DFT results

- Al4Ca [I4/mmm], Al-Ca divacancy: RPBE (remark: the same calculation in r2SCAN missed its lab check on diffusion in compounds) defect formation energy (effective), E_f^eff, for the on-stoichiometry crystal at 300 °C 1.00 eV